1. Al₀.₆₉Si₀.₃₁O₀.₉₇N₀.₄₆ glass: r2SCAN+rVV10 (remark: a learned potential made the glass) high-frequency dielectric constant ε∞ 3.20, static dielectric constant 8.90
2. TiO₂–SiO₂–Ta₂O₅ glass (49.7 mol% TiO₂, 37.3 mol% SiO₂, 13 mol% Ta₂O₅): r2SCAN+rVV10 (remark: a learned potential made the glass) high-frequency dielectric constant ε∞ 3.72, static dielectric constant 12.4
3. In₂O₃–ZnO glass (39.9 mol% In₂O₃, 60.1 mol% ZnO): r2SCAN+rVV10 (remark: a learned potential made the glass) high-frequency dielectric constant ε∞ 4.52, static dielectric constant 14.5
4. amorphous Al70Mg24Hf6 oxide: r2SCAN+rVV10 (remark: a learned potential made the glass) high-frequency dielectric constant ε∞ 2.88, static dielectric constant 9.27
5. amorphous Hf52Zr24Ta15Al9 oxide: r2SCAN+rVV10 (remark: a learned potential made the glass) high-frequency dielectric constant ε∞ 4.42, static dielectric constant 21.8
6. SiO₂–Al₂O₃–La₂O₃–B₂O₃ glass (70.1 mol% SiO₂, 14.9 mol% Al₂O₃, 11.7 mol% La₂O₃, 3.2 mol% B₂O₃): r2SCAN+rVV10 (remark: a learned potential made the glass) high-frequency dielectric constant ε∞ 2.67, static dielectric constant 7.81
7. SiO₀.₈₂N₀.₇₉ glass: r2SCAN+rVV10 (remark: a learned potential made the glass) high-frequency dielectric constant ε∞ 3.06, static dielectric constant 5.99
8. HfO₂–TiO₂–ZrO₂–Y₂O₃ glass (33.5 mol% HfO₂, 29.2 mol% TiO₂, 29.2 mol% ZrO₂, 8.1 mol% Y₂O₃): r2SCAN+rVV10 (remark: a learned potential made the glass) high-frequency dielectric constant ε∞ 4.66, static dielectric constant 24.8
9. amorphous As25Se70S5: r2SCAN+rVV10 (remark: a learned potential made the glass) high-frequency dielectric constant ε∞ 7.71, static dielectric constant 10.2
10. amorphous Al52B48 oxynitride with 49% N: r2SCAN+rVV10 (remark: a learned potential made the glass) high-frequency dielectric constant ε∞ 3.23, static dielectric constant 7.36
11. Si₀.₇₅Ba₀.₂₅O₀.₆₈N₀.₇₁ glass: r2SCAN+rVV10 (remark: a learned potential made the glass) high-frequency dielectric constant ε∞ 3.26, static dielectric constant 9.45
12. amorphous Si62Al26Li12 oxide: r2SCAN+rVV10 (remark: a learned potential made the glass) high-frequency dielectric constant ε∞ 2.32, static dielectric constant 5.34
13. Se₇₅Si₂₅ glass: r2SCAN+rVV10 (remark: a learned potential made the glass) high-frequency dielectric constant ε∞ 5.03, static dielectric constant 6.20
14. SnO₂–In₂O₃–MgO glass (65.9 mol% SnO₂, 13.6 mol% In₂O₃, 20.5 mol% MgO): r2SCAN+rVV10 (remark: a learned potential made the glass) high-frequency dielectric constant ε∞ 4.14, static dielectric constant 14.7
15. amorphous La95Sc5 oxynitride with 19% N: r2SCAN+rVV10 (remark: a learned potential made the glass) high-frequency dielectric constant ε∞ 4.88, static dielectric constant 28.8
16. Ge₂₆As₃₈Se₃₆ glass (at.%): r2SCAN+rVV10 (remark: a learned potential made the glass) high-frequency dielectric constant ε∞ 10.7, static dielectric constant 14.9